| Compound | Symmetry | System | Theory | Result |
|---|---|---|---|---|
| HfZrMo2S8 | Pm | - | r2SCAN+D3(BJ) | enthalpy of formation -1.26 eV atom⁻¹ |
| TiGeSi | F222 | - | r2SCAN | density of electronic states g(E) within roughly 0.4 eV on either side of the Fermi level 0.332 states/eV per atom |
| Hg2AsI | R3m | - | PBEsol | enthalpy of formation -0.13 eV atom⁻¹ |
| Nb5Ge3 | Fmmm | neutral Nb monovacancy (V_Nb) (4-fold site), 32 atoms per supercell | LDA | density of electronic states g(E) within roughly 0.4 eV on either side of the Fermi level 0.456 states/eV per atom |
| GeSc2Se2Te2 | Imm2 | - | LDA | calculated direct band gap 0.194 eV |
| AlSe (aluminum monoselenide) | - | ultrathin sheet | PBE0@PBE | electron affinity (EA) 3.31 eV |
| Al2AsSb | R3m | (11-20) surface, 6.3 Å film | PBE | electron affinity (EA) 4.94 eV |
| MgZnO2 | P3m1 | - | r2SCAN | unit-cell edge length a 3.260 Å; lattice parameter c 20.53 Å |